DFT results

Crystal  Symmetry  Case  Functional  Remark  Surface energy per unit area [J m⁻²]
InAl3Te6  P31  (01-11) surface  r2SCAN  may be polar  0.4
Er5Pd2Cu2  I4/mmm  (001) surface  r2SCAN  -  0.9
Bi5Ti2Ta15Nb2O54  P1  (010) surface  r2SCAN  perhaps lowered by a distortion  0.8
Ca$_2$Al$_2$S$_5$  C2/c  (010) surface  r2SCAN  -  0.4
Ta$_5$Ga$_2$Sn  Fmmm  (111) surface  r2SCAN  -  2.0
thallium metaborate  P4$_1$  (100) surface  r²SCAN+rVV10  -  0.3
TiBeGa  P6$_3$/mmc  (11$\bar{2}$8) surface  r2SCAN  -  2.1
Rb$_4$NaSnWO$_3$F$_9$  R3m  (0001) surface  r2SCAN  may be polar  0.4
ZrCuGe  Pnma  (112) surface  r2SCAN  -  1.7
germanium(IV) sulfide  I4$_1$/a  (211) surface  r2SCAN  -  0.1
CsGa(NH$_2$)F$_3$  P2$_1$2$_1$2$_1$  (010) surface  r2SCAN  -  0.2
palladium disulfide  C2/c  (011) surface  r²SCAN+rVV10  may be polar  1.0
Sr$_2$PtO$_3$  Ama2  (010) surface  r²SCAN+rVV10  -  0.8
SrCu$_2$Al$_2$  I4/mmm  (213) surface  r2SCAN  -  1.1
SrCa$_2$SbI$_3$  P4/mmm  (001) surface  r2SCAN  -  0.3
Ba$_5$Ge$_3$  I4/mcm  (103) surface  r2SCAN  -  0.5
ZrNiSi$_2$  P4/nmm  (101) surface  r2SCAN  -  1.9
SnSi$_9$  Cc  (130) surface  r2SCAN  may be polar  1.5
LiGdHg$_{10}$Se$_4$S$_8$  P1  (010) surface  r²SCAN+rVV10  -  0.3
Tl$_2$ThTe$_3$  Fddd  (011) surface  r²SCAN+rVV10  -  0.4
Ca$_4$Ta$_2$O$_9$  P2$_1$/c  (101) surface  r2SCAN  -  1.1
Li$_3$MgTaO$_5$  P$\bar{1}$  (21$\bar{1}$) surface  PBEsol  -  1.0
Pb$_2$Pd$_2$O$_7$  Fd$\bar{3}$m  (110) surface  r2SCAN  -  0.7
PdRuSbTe$_3$  P2$_1$  (010) surface  r²SCAN+rVV10  -  0.8